With DFT (r2SCAN), we obtain for zinc-blende BeTe (+1% strain applied along the [001] axis) a computed minimum vertical band gap of 4.006 eV. Experiment gives unstrained BeTe (F-43m) a smallest direct gap of 4.2 eV.